Bi2Ni10PbZn8 (P4/mmm, #123) by a learned potential, on a structure that the potential relaxed and DFT didn't -> volume of the MLFF-optimized structure without DFT optimization 14.41 Å³/atom, MLFF formation energy E_form of the MLFF-optimised structure without DFT re-optimisation -0.173 eV/atom, ML-potential decomposition energy (negative if stable, structure relaxed by the potential and not by DFT) 52 meV per atom
OsS3Ta5 (P2/c, #13) by a learned potential, on a structure that the potential relaxed and DFT didn't -> volume of the MLFF-optimized structure without DFT optimization 16.60 Å³/atom, MLFF formation energy E_form of the MLFF-optimised structure without DFT re-optimisation -0.679 eV/atom, ML-potential decomposition energy (negative if stable, structure relaxed by the potential and not by DFT) 149 meV per atom